First-principles data

crystal & case & functional & remark & result \\
\hline
hydroxylated monoclinic HfO$_2$(-111) with 2.3 terminal and 2.3 bridging OH/nm² & reaction O-H* + Cu(dmap)2 → O-Cu(dmap)* + Hdmap (first ligand exchange; dmap = 1-dimethylamino-2-propoxo), periodic surface cell, 1.31 nm² & ωB97M-V//r2SCAN+rVV10 & r2SCAN+rVV10 missed its lab check on barriers; the path ends above the lowest product, and the step's own rise may be far lower & energetic span of the reaction path, desorption included (largest rise from any state to a later one) 2.32 eV \\
Si-H-terminated α-cristobalite SiO$_2$(101) with 4.9 Si-H nm⁻² & etch step (*O)3SiH + HF(g) + H2O(g) → (*O)2SiHF + *OH + H2O(g) (HF breaking the Si-O back bond, with H2O as the proton's relay), supercell cross-section 1.63 nm² & rev-vdW-DF2//r2SCAN+rVV10 & r2SCAN+rVV10 missed its lab check on barriers; a better way to the gas may need less & overall reaction barrier, taken as the greatest climb from any state to a later one on the energy profile including desorption 0.91 eV \\